Computed values

crystal  symmetry  system  functional  remark  result
Sr2TeI2  P-3m1  Sb substituting for Te, 1 in 7  MS0  doubtful: it includes the strain energy of another functional's geometry  substitution energy 2.88 eV
Ge$_2$STe  P2$_1$/m, #11  -  PBEsol  doubtful: the gap is so narrow that the bands may be crossed or inverted  computed E$_{gap}$ 0.05 eV
ScBiS$_3$  P2$_1$/m, #11  phosphorus incorporated on the sulfur sublattice (next to 3 Bi), 1/24 substitution  MACE-MPA-0 (machine-learned potential)  -  substitution energy 1.48 eV
In$_3$AlAs$_2$Sb$_2$  P1, #1  neutral antimony monovacancy (next to 1 Al and 3 In), 32-atom cell, chemical potentials of the pure elements  BLYP  doubtful: it includes the strain energy of another functional's geometry  energy of formation 1.43 eV
PdGeSe$_4$  -  neutral germanium monovacancy in a sheet, 36-site supercell  HSE06  -  computed largest E$_g$ near the Fermi energy 0.500 eV; computed ε(lowest unoccupied) − ε(highest occupied) 0.500 eV
SrMnP  P4/nmm, #129  iron incorporated on the manganese sublattice, 1/8 substitution  r2SCAN+rVV10  doubtful: the cells may be in different spin or electronic states, so their differences needn't come from the stated change  substitution energy 0.11 eV
Ti3Pt2PdZn2Al  Amm2  neutral Pt-on-Zn antisite, 27-atom cell  r2SCAN  -  electronic DOS in a window of about ±0.4 eV centered on the Fermi energy 0.668 states/eV per atom
VTe5  Cmcm  -  rVV10  -  net magnetic moment μ 0.17 μ_B/atom
Ag4Zn4InGa3  P3m1  -  PET-MAD-S 1.6 (machine-learned potential)  -  E$_{form}$ 0.03 eV/atom
La$_2$Ir  P-3m1, #164  neutral lanthanum self-interstitial, 27-site supercell  r2SCAN  -  electronic DOS in a window of about ±0.4 eV centered on the Fermi energy 0.912 states/eV per atom
Sc$_4$NbCo$_5$  P4/mmm, #123  (110) surface plane, slab thickness = 8.7 Å  PBEsol  -  net magnetic moment μ 0.04 μ_B/atom
GeSi$_5$  P2$_1$/m, #11  (001) surface plane, 9.5 Å film with H-terminated surfaces  HSE06  -  computed min. direct gap 1.671 eV; surface energy referenced to the bulk and molecular H$_2$ 0.089 J/m^2
Ag$_3$CuCo$_2$Sn$_2$  R-3m, #166  neutral tin monovacancy, 32-atom cell, chemical potentials of the pure elements  PET-OMat-S (machine-learned potential)  -  energy of formation 1.97 eV
Co$_2$AgCu$_2$Al$_5$  Cm, #8  (010) surface plane, slab thickness = 4.0 Å  PBEsol  -  electronic DOS in a window of about ±0.2 eV centered on the Fermi energy 0.641 states/eV per atom
Cd$_6$SnO$_8$  Fm-3m, #225  neutral oxygen self-interstitial, 30-site supercell  LDA  -  computed ε(lowest unoccupied) − ε(highest occupied) 0.000 eV
MgZnSSe  Pm  -  PET-OMat-S (machine-learned potential)  -  mean atomic volume 23.4 Å³/atom
AgCu$_2$AuSn$_2$  Cmcm, #63  -  PET-OMat-S (machine-learned potential)  -  G$_H$ 26.10 GPa; E$_{VRH}$ 70.78 GPa; Poisson's ratio (Voigt–Reuss–Hill average) 0.356; longitudinal sound speed in the polycrystalline material 3.435 km s⁻¹; speed of sound (shear waves, polycrystal) 1.625 km s⁻¹; elastic Debye temperature θ$_D$ 204.9 K
CaCu3Si3GeO12  R-3  -  HSE06  -  G$_H$ 174.7 GPa; E$_{VRH}$ 430.3 GPa; largest atomic spin magnetic moment 0.757 μB; ΔE$_{mix}$ vs. Im-3 CaCu$_3$Ge$_4$O$_{12}$ and Im-3 CaCu$_3$Si$_4$O$_{12}$ 6.372 meV/atom; Poisson's ratio (Voigt–Reuss–Hill average) 0.232; longitudinal sound speed in the polycrystalline material 9.442 km s⁻¹
Sb3Te2S  P-3m1  neutral Sb vacancy (site 2 of 3), 48-atom cell, from the pure elements  PET-OMat-S+D3(BJ) (machine-learned potential)  -  energy of formation 0.73 eV
NbMoSi  P-62m, #189  (10-10) surface plane, slab thickness = 11.9 Å  r2SCAN  -  mean nearest-neighbour distance 2.552 angstrom; film thickness (nucleus to nucleus) 10.35 angstrom; minimum nearest-neighbour distance 2.428 angstrom
orthorhombic Pb$_2$AcNaSeS$_3$  Imm2  -  r2SCAN  -  mean atomic volume 27.6 Å³/atom
Sr$_2$GeO$_4$  P2$_1$/c, #14  gallium incorporated on the germanium sublattice, 1/4 substitution  HSE06  -  computed largest E$_g$ near the Fermi energy 2.677 eV; computed ε(lowest unoccupied) − ε(highest occupied) 2.466 eV; total magnetic moment per cell 1 μB; largest atomic spin magnetic moment 0.633 μB
Lu2ZrO5  Cmcm  (010) surface, 10.9 Å film  rev-vdW-DF2  -  ionization energy 6.49 eV
RhTeBr  C2/m  sheet, 1 layer  HSE06+BSE  -  lowest direct exciton binding energy 0.686 eV
La8AuZn2  C2/m  (110) surface, 10.0 Å film  PBEsol  -  specific surface energy 0.96 J/m^2
Ce2Ru2Al  Cmce  (010) surface, 9.9 Å film  SG4  doubtful: it includes the strain energy of another functional's geometry  specific surface energy 1.51 J/m^2
TaNbVO$_6$  Cm, #8  -  SevenNet-l3i5 (machine-learned potential)  -  bulk modulus B 108 GPa
Ti3Rh  Cmcm  (001) surface, 13.1 Å film  rev-vdW-DF2  doubtful: it includes the strain energy of another functional's geometry  specific surface energy 2.24 J/m^2
AgCd$_2$TlS$_4$  I-42m, #121  -  WC  -  E$_{form}$ -0.39 eV/atom
Ti$_3$Sn  Pm-3m, #221  lithium incorporated on the tin sublattice, 1/8 substitution  MACE-MPA-0 (machine-learned potential)  -  substitution energy 2.33 eV
ScTi$_2$Co$_3$  P4/mmm, #123  neutral scandium monovacancy, 24-site supercell  r2SCAN  doubtful  mean outward relaxation of the nearest neighbours around the defect 0.006 angstrom; maximum host-atom displacement 0.089 angstrom
Cs2ThI4Br2  I4/mmm  -  PET-OMat-S (machine-learned potential)  -  mean atomic volume 49.7 Å³/atom